Crystal  Space group  System  Method  Transition level ε(+1/+2) measured from the VBM [eV]  Transition level ε(+1/+2) measured down from the CBM [eV]  Transition level ε(0/+1) measured from the VBM [eV]  Transition level ε(0/+1) measured down from the CBM [eV]  Transition level ε(-1/0) measured from the VBM [eV]  Transition level ε(-1/0) measured down from the CBM [eV]
YBS3O12  C2/c, #15  point defect N_O, site 8f at 0.03 0.25 0.88  HSE06  0.52  7.05  1.49  6.07  2.88  4.69